Computed values

rutile MgF2 [P42/mnm], In on Mg's site by DD-RSH-CAM → In–F nearest-neighbour bond length for charge +1 2.04 Å, distance of the In atom from the lattice site, charge +1 0.00 Å, In–F nearest-neighbour bond length for charge -1 2.37 Å, distance of the In atom from the lattice site, charge -1 0.26 Å